With r2SCAN+rVV10, we obtain for K<sub>3</sub>ICl<sub>2</sub> (P-3m1) an energy separation between the two highest valence bands of 0.00 eV.
With DFT (r2SCAN), we obtain for Na<sub>14</sub>Zn<sub>2</sub>S<sub>9</sub> (P-3) an energy separation between the two highest valence bands of 0.00 eV.
With DFT (r2SCAN), we obtain for Ag<sub>2</sub>ZrS<sub>3</sub> (C2/m) an energy separation between the two highest valence bands of 0.01 eV.
With r2SCAN+rVV10, we obtain for SrCaCe<sub>2</sub>As<sub>4</sub> (P2/m) an energy separation between the two highest valence bands of 0.00 eV.
With DFT (r2SCAN), we obtain for Sr3SeF3 (R-3) an energy separation between the two highest valence bands of 2.85 eV.
With DFT (r2SCAN), we obtain for body-centered cubic silver(I) phosphate an energy separation between the two highest valence bands of 0.32 eV.
With DFT (r2SCAN), we obtain for MgH2P2O7 (C2/c) an energy separation between the two highest valence bands of 0.00 eV.
With DFT (r2SCAN), we obtain for Ra<sub>2</sub>La<sub>2</sub>MgTi<sub>3</sub>O<sub>12</sub> (R-3m) an energy separation between the two highest valence bands of 0.00 eV.